Compound & Symmetry & System & Method & Remark & Result \\
\hline
Zr6CuBi2 & P-62m & r2SCAN structure & LAK + Boltzmann transport with a constant mean free path & the same calculation in r2SCAN missed its lab check; so anisotropic that a polycrystal's value can lie far from the mean & 295 K Hall concentration (unsigned, from the mean Hall coefficient) 0.513 ×10²² cm⁻³; μH/λ at 295 K (mean free path λ in nm) 6.14 cm² V⁻¹ s⁻¹ \\
amorphous In-Ga-Zn oxide (In:Ga:Zn = 3:1:2) & - & O atom (of a hydroxyl; neighbours In at 2.20 Å (which has 6 O), In at 2.20 Å (4 O), In at 2.25 Å (6 O); H at 0.999 Å; 1.0 Å from the defect) at an O vacancy holding two H (charge +2; as one H on metal and a hydroxyl; the missing O was bonded to 2 In, 1 Ga and 1 Zn; nearest metals In at 2.0 Å, In at 2.2 Å, Ga at 2.2 Å, Zn at 2.9 Å and Ga at 3.4 Å) & r²SCAN & such values missed their lab check; a learned potential made the glass & ¹⁷O C_Q -4.44 MHz; asymmetry parameter of the nuclear quadrupole interaction 0.54 \\
surface reaction Ti(N(CH3)2)(NH2)(ads) + H(ads) → Ti(NH2)(ads) + HN(CH3)2(ads) on N/Ti-terminated TiN(100) & - & - & rev-vdW-DF2 & the saddle is only one stage's, and another may be higher; DFT didn't follow the whole path & Ti-N separation at the saddle point for the dissociating bond 3.54 Å; length of the forming N-H bond in the transition state 1.02 Å; imaginary frequency of the transition state (magnitude, rigid slab) 77 cm⁻¹; total net Bader charge of the adsorbed species in the TS geometry 0.26 e; ZPE(TS) − ZPE(reactant state) 0.12 eV \\
InMe3 adsorbed on Ru(0001), with a quarter layer of O in hcp hollows (2×2) & - & coverage 0.99 per nm², intact & r2SCAN+rVV10 & at best metastable, as a reacted form is lower in r2SCAN+rVV10 & Bader net charge on the adsorbed molecule or its fragments -0.01 e; ΔΦ_ads -0.41 eV \\